First-principles data

DFT (LDA) gives CoRhSi$_{4}$ in #123 (remark: doubtful: the cell and its end members may not have kept one structure) an E$_{mix}$ (ref. CoSi$_{2}$ and RhSi$_{2}$, both Fm-3m) of -2.247 meV per atom.